Simulation summary

tetragonal CuNSr (No. 131), temperature: 300, doping: 20
functional: scattering in proportion to the density of states in r²SCAN with spin-orbit coupling
Seebeck coefficient at room temperature and an electron concentration of 10²⁰ cm⁻³ with a scattering rate proportional to the density of states: -10 uV/K
Seebeck coefficient α at room temperature for 10²⁰ cm⁻³ hole doping with relaxation time τ ∝ 1/DOS: -125 uV/K

Li2TbGa (Fm-3m), temperature: 300, doping: 20
functional: scattering in proportion to the density of states in r²SCAN with spin-orbit coupling
Seebeck coefficient at room temperature and an electron concentration of 10²⁰ cm⁻³ with a scattering rate proportional to the density of states: -23 uV/K
Seebeck coefficient α at room temperature for 10²⁰ cm⁻³ hole doping with relaxation time τ ∝ 1/DOS: -12 uV/K

rock salt lanthanum phosphide (No. 225), temperature: 300, doping: 20
functional: scattering in proportion to the density of states in PBEsol with spin-orbit coupling
Seebeck coefficient at room temperature and an electron concentration of 10²⁰ cm⁻³ with a scattering rate proportional to the density of states: -50 uV/K
Seebeck coefficient α at room temperature for 10²⁰ cm⁻³ hole doping with relaxation time τ ∝ 1/DOS: -32 uV/K

cubic NbRu₂Tb (No. 225), temperature: 300, doping: 20
functional: scattering in proportion to the density of states in r²SCAN with spin-orbit coupling
Seebeck coefficient at room temperature and an electron concentration of 10²⁰ cm⁻³ with a scattering rate proportional to the density of states: 3 uV/K
Seebeck coefficient α at room temperature for 10²⁰ cm⁻³ hole doping with relaxation time τ ∝ 1/DOS: 3 uV/K